Simulation summary

- wurtzite GaP (P63mc), (10-10) surface, 16.8 Å film: revPBE (remark: doubtful: it includes the strain energy of another functional's geometry) surface energy 0.60 J/m²; vs observed: GaP (F-43m): surface energy 2 J/m² (single crystal, (111) face, indentation bend fracture)
- Fe<sub>3</sub>Co (010) (#65), film thickness 8.1 Å: SevenNet-0 (machine-learned potential) surface energy 1.61 J/m²
- Fe<sub>2</sub>CoPt (010) (#71), film thickness 6.4 Å: EAM (force field) surface energy 2.33 J/m²
- NbS2 (I41/amd), (001) surface, 9.5 Å film: PET-MAD-S 1.6 (machine-learned potential) surface energy 0.68 J/m²
- CaSO4 (F-43m), (110) surface, 6.0 Å film: PBEsol surface energy 0.16 J/m²
- ZrGeSb (P4/nmm), (100) surface, 7.6 Å film: SevenNet-0 (machine-learned potential) surface energy 1.10 J/m²
- CsCl-type CoFe (110), film thickness 10.0 Å: r2SCAN (remark: doubtful: it includes the strain energy of another functional's geometry) surface energy 2.65 J/m²
- ordered Mg<sub>0.5</sub>Zn<sub>0.5</sub>O (11-20) (#166), film thickness 7.6 Å: rigid-ion Morse (force field) surface energy 1.98 J/m²
- rock-salt scandium monophosphide (001) (#225), film thickness 8.0 Å: MACE-MPA-0 (machine-learned potential) surface energy 0.88 J/m²
- PtTe (10-10) (#194), film thickness 18.3 Å: r2SCAN (remark: doubtful: it includes the strain energy of another functional's geometry) surface energy 0.36 J/m²
- fluorite-type platinum dialuminide (311), film thickness 10.7 Å: PBEsol surface energy 1.88 J/m²
- TiMo (010) (#65), film thickness 11.7 Å: PBE surface energy 2.18 J/m²
- C54 titanium disilicide (001) (#70), film thickness 4.3 Å: PBEsol surface energy 2.07 J/m²
- In<sub>5</sub>AlN<sub>6</sub> (10-10) (#157), film thickness 15.6 Å: PBEsol surface energy 1.49 J/m²
- B27 titanium monosilicide (001), film thickness 5.0 Å: AM05 (remark: doubtful: it includes the strain energy of another functional's geometry) surface energy 2.70 J/m²
- Ga<sub>3</sub>Al<sub>2</sub>P<sub>4</sub>As (010) (#8), film thickness 5.8 Å: PBEsol surface energy 0.93 J/m²
- ZnTi4As4Se (I4/mmm), (001) surface, 7.6 Å film: SevenNet-l3i5 (machine-learned potential) surface energy 0.46 J/m²
- CoAuInBi (010) (#31), film thickness 14.2 Å: PBEsol surface energy 1.02 J/m²
- tetragonal ordered In0.25Ga0.25Al0.5N (I-4, #82), (100)-oriented surface, 9.1 Å film: PBEsol surface energy 2.62 J/m²
- reidite (zirconium(IV) silicate) (#88), (001) face, film thickness 5.3 Å: PBE surface energy 0.82 J/m²
- Ta<sub>2</sub>NbCN<sub>2</sub> (010) (#38), film thickness 9.2 Å: MACE-MPA-0 (machine-learned potential) surface energy 2.51 J/m²
- lanthanum yttriate (LaYO<sub>3</sub>) (#156), (11-20) face, film thickness 7.6 Å: MACE-MPA-0 (machine-learned potential) surface energy 1.06 J/m²
- Sc5GaN6 (C2/m), (100) surface, 6.8 Å film: vdW-DF2 (remark: doubtful: it includes the strain energy of another functional's geometry) surface energy 1.12 J/m²
- ditantalum pentoxide (Ta<sub>2</sub>O<sub>5</sub>) (#65), (010) face, film thickness 13.1 Å: r2SCAN surface energy 0.79 J/m²